With r2SCAN, we obtain for La<sub>3</sub>HfN<sub>4</sub> (lanthanum hafnium nitride) [#166] a formation energy of -1.6 eV/atom.

Calculations on NaLi<sub>2</sub>Ti<sub>6</sub>B<sub>14</sub> (sodium lithium titanium boride) [#166] with r2SCAN yield a formation energy of -0.9 eV/atom.

Calculations on a (001) slab of Zr<sub>2</sub>GeSiSe<sub>2</sub> [#71] with r2SCAN (remark: on (001), nearest to Se and Zr) yield a barrier to splitting gaseous H2 in r2SCAN of 1.81 eV, an energy of H2's fragments side by side in r2SCAN of 1.53 eV and a transition-state energy for splitting H2 in r2SCAN of 1.81 eV.

With r2SCAN, we obtain for NiCrO4 [Cmcm] a largest atomic moment of 1.57 μB, a magnetisation of 0.00 T and a lead of parallel spins over the best other order of -15 meV per magnetic atom.

With a learned potential, harmonic, on a structure that the potential relaxed and DFT didn't, we obtain for Zr<sub>5</sub>Ge<sub>3</sub>Te [#15] a lowest optical phonon at Γ (negative if imaginary) by a learned potential of 58 cm⁻¹, a highest phonon at Γ without the LO shift by a learned potential of 284 cm⁻¹, a lowest phonon among the waves that double the cell (negative if imaginary) by a learned potential of 31 cm⁻¹, a most imaginary phonon (negative, or 0 if there is none) by a learned potential of 0 cm⁻¹, a top of the phonon spectrum by a learned potential of 284 cm⁻¹ and a mean phonon frequency by a learned potential of 172 cm⁻¹.

With r2SCAN+rVV10, we obtain for TaNi<sub>5</sub>BiSe (tantalum nickel bismuth selenide) [#65] a theoretical band gap of 0.0 eV.

Calculations on GaSnSbO<sub>6</sub> [#65] with r2SCAN yield a density of 6.69 g/cm³, an energy above competing phases of 6 meV/atom and a cohesive energy of 4.68 eV/atom.

With r2SCAN, we obtain for Ir<sub>3</sub>Pd<sub>13</sub>Sb<sub>16</sub> (iridium palladium antimonide) [#164] an energy above competing phases of 42 meV/atom and a states at Fermi level of 0.45 per eV per atom.

With r2SCAN, we obtain for Pd<sub>3</sub>AsS<sub>5</sub> [#19] a formation energy of -0.3 eV/atom.

With r2SCAN+rVV10, we obtain for a (110) slab of Sr<sub>3</sub>LaSbTe<sub>3</sub> [#123] a surface energy of 0.7 J/m2.

Calculations on Na<sub>6</sub>SrCaBi<sub>2</sub>O<sub>10</sub> [#5] with r2SCAN+rVV10 yield a net magnetic moment of 0.0 μB/atom.

With r2SCAN+rVV10, we obtain for VO<sub>2</sub>F [#19] a density of 3.63 g/cm³, an energy above competing phases of 1 meV/atom and a cohesive energy of 5.55 eV/atom.